Calculated properties

compound	space group	case	theory	remark	result
CaY2AlO	P4/mmm	-	r2SCAN meta-GGA	-	density of electronic states g(E) within roughly 0.4 eV on either side of the Fermi level 0.423 states/eV per atom; arithmetic mean of the Voigt and Reuss shear moduli 57.61 GPa; Hill Young's modulus EH 138.8 GPa; second-order elastic constant C11 158.7 GPa; second-order elastic constant C12 49.60 GPa; second-order elastic constant C13 37.87 GPa
NbWMo2Si8	I4/mmm	neutral Si antisite on the Mo site, supercell of 24 atoms	r2SCAN-L	-	density of electronic states g(E) within roughly 0.4 eV on either side of the Fermi level 0.278 states/eV per atom
UFeGe	P2_1/m	-	DFT-LDA	-	density of electronic states g(E) within roughly 0.4 eV on either side of the Fermi level 1.525 states/eV per atom; DOS spin polarization near EF 22.24 %; maximum site-projected spin moment 0.978 Bohr magnetons
Au	Fm-3m	Ca substituting for Au, 6.25% Ca	optB88-vdW	-	density of electronic states g(E) within roughly 0.4 eV on either side of the Fermi level 0.299 states/eV per atom
Ni3Au3Te8	R-3m	Bi substituting for Au (6-fold site), sublattice concentration 1/6	WC	-	density of electronic states g(E) within roughly 0.4 eV on either side of the Fermi level 0.637 states/eV per atom
Fe4Pt5Ni	P4/mmm	-	MS-PBEl	-	density of electronic states g(E) within roughly 0.4 eV on either side of the Fermi level 0.757 states/eV per atom; DOS spin polarization near EF -50.83 %; maximum site-projected spin moment 3.175 Bohr magnetons
Nb6WRh	I4/mmm	Ni substituting for Rh, sublattice concentration 1/4	r2SCAN+SOC	-	density of electronic states g(E) within roughly 0.4 eV on either side of the Fermi level 0.787 states/eV per atom
FeCoHfSi2	I-4m2	neutral Si-on-Co antisite, 25-atom cell	r2SCAN+rVV10	-	density of electronic states g(E) within roughly 0.4 eV on either side of the Fermi level 0.468 states/eV per atom
fluorite-type PtAl2	Fm-3m	Cu substituting for Al, sublattice concentration 1/16	HSE06 hybrid DFT	-	density of electronic states g(E) within roughly 0.4 eV on either side of the Fermi level 0.342 states/eV per atom
La8AsP3Te4	R-3m	neutral As antisite on the Te site (site 2 of 2), supercell of 32 atoms	DFT (PBEsol)	-	density of electronic states g(E) within roughly 0.4 eV on either side of the Fermi level 0.401 states/eV per atom
Ti4ZnN2	Cmcm	neutral Ti vacancy defect (3-fold site), supercell of 42 atoms	SCAN+rVV10	-	density of electronic states g(E) within roughly 0.4 eV on either side of the Fermi level 0.475 states/eV per atom
Ba3Mg4La	P4/mmm	Zr substituting for La, sublattice concentration 1/4	DFT (PBEsol)	-	density of electronic states g(E) within roughly 0.4 eV on either side of the Fermi level 0.971 states/eV per atom
Zr6IrTe2	P31m	Ti substituting for Zr (14-fold site), sublattice concentration 1/18	DFT (PBEsol)	-	density of electronic states g(E) within roughly 0.4 eV on either side of the Fermi level 0.724 states/eV per atom
IrCo9	P-6m2	Ni substituting for Co (site 4 of 5), 11.1% Ni	HSE06 hybrid DFT	doubtful: the cell isn't fully relaxed	density of electronic states g(E) within roughly 0.4 eV on either side of the Fermi level 0.404 states/eV per atom; DOS spin polarization near EF -26.11 %; total spin moment ms of the cell 16.81 Bohr magnetons; maximum site-projected spin moment 2.203 Bohr magnetons
ZrV2SnSe8	P2/m	Hf substituting for vanadium (site 1 of 2), sublattice concentration 1/4	SOGGA	-	density of electronic states g(E) within roughly 0.4 eV on either side of the Fermi level 0.501 states/eV per atom; DOS spin polarization near EF 52.95 %; total spin moment ms of the cell 2.783 Bohr magnetons; maximum site-projected spin moment 1.336 Bohr magnetons
ThSi2-type YSi2	I4_1/amd	Ti substituting for Y, sublattice concentration 1/10	HSE06 hybrid DFT	-	density of electronic states g(E) within roughly 0.4 eV on either side of the Fermi level 0.353 states/eV per atom